{"formula": "amorphous Ga2O3", "case": "Ga atom (bonded to 4 O; to 5 O without the defect; 1.98 Å from the defect) at an O vacancy (charge +2; the missing O was bonded to 4 Ga; nearest metals Ga at 2.0 Å, Ga at 2.1 Å, Ga at 2.5 Å, Ga at 2.7 Å and Ga at 3.1 Å)", "xc": "DFT (r2SCAN)", "remark": "such values missed their lab check; a learned potential made the glass", "C_Q (e²qQ/h) of ⁷¹Ga [MHz]": -22.7, "EFG asymmetry parameter η": 0.84}
{"formula": "amorphous In-Ga-O with In:Ga = 1:2", "case": "Ga atom (bonded to 4 O; to 5 O without the defect; 2.49 Å from the defect) at an O vacancy holding one H (charge +1; as H on metal; the missing O was bonded to 2 In and 2 Ga; nearest metals Ga at 1.9 Å, In at 2.1 Å, In at 2.3 Å, Ga at 2.5 Å and Ga at 3.7 Å)", "xc": "HSE06 on r2SCAN geometries", "remark": "such values missed their lab check; a learned potential made the glass; the structure isn't a minimum in HSE06", "C_Q (e²qQ/h) of ⁷¹Ga [MHz]": 25.2}
{"formula": "amorphous Ga-Zn-O with Ga:Zn = 5:1", "case": "Ga atom (bonded to 4 O; to 5 O without the defect; 3.74 Å from the defect) at an O vacancy holding one H (charge +1; as H on metal; the missing O was bonded to 3 Ga; nearest metals Ga at 1.8 Å, Ga at 2.3 Å, Ga at 3.1 Å, Zn at 3.1 Å and Ga at 3.5 Å)", "xc": "HSE06 on r2SCAN geometries", "remark": "such values missed their lab check; a learned potential made the glass", "C_Q (e²qQ/h) of ⁷¹Ga [MHz]": 23.5}
{"formula": "amorphous In-Ga-O with In:Ga = 1:5", "case": "Ga atom (bonded to 4 O and 1 H; to 4 O without the defect; 1.76 Å from the defect) at an O vacancy holding one H (charge +1; as H on metal; the missing O was bonded to 3 Ga; nearest metals Ga at 1.8 Å, Ga at 2.0 Å, Ga at 2.1 Å, Ga at 3.1 Å and Ga at 3.6 Å)", "xc": "LAK on r2SCAN geometries", "remark": "such values missed their lab check; a learned potential made the glass", "C_Q (e²qQ/h) of ⁷¹Ga [MHz]": -20.4}